Calculated properties

When CuRb2F5 [P4/mmm, no. 123] is calculated with PBEsol (remark: not the ground state), the magnetization M is 0.1 μB per atom.

We ran LDA (VWN) on SnVS2Se2 [P-3m1, no. 164] ((0001) in-plane biaxial strain of +2%) and found that its magnetization M is 0.2 μB per atom.

When OsCsF6 [R-3, no. 148] is calculated with r2SCAN0, the magnetization M is 0.4 μB per atom.

When CuAcSeO6 [P312, no. 149] (at the lattice parameters of AcCuTeO6) is calculated with HSE06 (remark: doubtful: two programs disagree under PBEsol), the magnetization M is 0.2 μB per atom.

When Sc2MnNbO7 [Cm] is calculated with PBEsol+SOC, the magnetization M is 0.4 μB per atom.

When Au5Ti [Cmmm, no. 65] is calculated with HSEsol, the magnetization M is 0.2 μB per atom.

When CuCrTe4 [P2/m, no. 10] ((100) in-plane biaxial strain of -1.5%) is calculated with PBEsol, the magnetization M is 0.4 μB per atom.

When CoAuNa2O4 [Cm, no. 8] ((100) in-plane biaxial strain of +0.75%) is calculated with PBEsol (remark: doubtful: it relaxed to a cell whose proportions differ from the given one's by over 8%), the magnetization M is 0.0 μB per atom.

When SnCeMg [I4/mmm, no. 139] (+3% (100) biaxial strain, out-of-plane dimension fixed) is calculated with HSE06, the magnetization M is 0.4 μB per atom.

When WCu3 [Pm-3m] (on the lattice of WRu3) is calculated with SCAN, the magnetization M is 0.5 μB per atom.

When VGeO4 [I-4] (-2% uniaxial strain along [001]) is calculated with r2SCAN, the magnetization M is 0.2 μB per atom.

When tetragonal MnN ((001) in-plane biaxial strain of +1.6%) is calculated with LDA, the magnetization M is 0.0 μB per atom.